DFT results

Ti$_{2}$HfCN$_{2}$ (space group #139), (110) facet, 6.6 Å thick layer by DFT-PBEsol → density of states N(E) averaged over approximately E$_{F}$ ± 0.2 eV 0.279 states/eV per atom